First-principles data

## Rb₂TeO₂F₄ in I4/m
SevenNet-0 (machine-learned potential) results
remark: without LO-TO splitting
highest-frequency Γ mode without LO–TO splitting: 789 1/cm

## SnPbGe2 in Pmc21
MACE-MPA-0 (machine-learned potential) results
remark: without LO-TO splitting
highest-frequency Γ mode without LO–TO splitting: 180 1/cm